r2SCAN meta-GGA gives the (101) facet of tetragonal UCu$_4$Al$_8$ in I4/mmm (half a layer of Al termination above Al and Cu$_2$Al$_2$ and, on the other side, half a layer of Al termination above UCu$_2$Al$_2$) an avg. surface energy γ$_s$ of 1.40 J/m2 and an average tensile surface stress (τ$_{11}$ + τ$_{22}$)/2 of 1.6 N/m.